Calculated properties

crystal & space group & theory & volume [Å³ per atom] \\
\hline
Zr2MnAl & P4/mmm & r²SCAN & 19.1 \\
BaAgZn2Ga & Imm2, no. 44 & r²SCAN & 22.6 \\